Computed values

Al(Me-amd)I adsorbed on Al/Co-terminated CoAl(110), Me-amd: N,N'-dimethylacetamidinate
functional: rev-vdW-DF2
remark: a bond is so stretched that an adsorbate may be little more than its pieces
shortest Al-Co distance (adsorbate Al, surface Co): 2.26 Å
shortest adsorbate-surface Al-Al bond length: 2.86 Å
shortest I-Co distance (adsorbate I, surface Co): 2.59 Å
shortest I-Al distance (adsorbate I, surface Al): 3.06 Å
Al–N bond length in the adsorbate: 1.93 Å
longest C–N bond in the adsorbed species: 1.45 Å

AlMe3 adsorbed on bare CoSi2(111), ending in a Si-Co-Si trilayer, non-dissociative adsorption, θ = 0.91 nm⁻²
functional: vdW-DF2
remark: at best metastable, as a reacted form is lower in r2SCAN+rVV10
shortest adsorbate–surface Al–Co distance: 2.69 Å